First-principles data

La8O4Se3S5 in P1, #1 | r²SCAN+rVV10 (remark: doubtful: it includes the strain energy of another functional's geometry) | enthalpy of mixing ΔH_mix from the P21/c end members La2OSe2 and La2OS2 9.802 meV per atom